Simulation summary

At the r2SCAN meta-GGA level, MgZnHfO₄ (No. 8) shows a hole mass (harmonic mean over directions) of 1.136 m_e, a highest zone-centre vibration of the computed cell of 736.8 cm⁻¹ and an energy of mixing from Zn2HfO4 and Mg2HfO4 in the C2/m structure of 4.516 meV/atom.
At the r2SCAN meta-GGA level, Cs₂Na₂Mg₄SbAs₃ (No. 107) shows a hole mass (harmonic mean over directions) of 0.593 m_e, a highest zone-centre vibration of the computed cell of 338.1 cm⁻¹ and an energy of mixing from CsNaMg2Sb2 and CsNaMg2As2 in the P4mm structure of -6.246 meV/atom.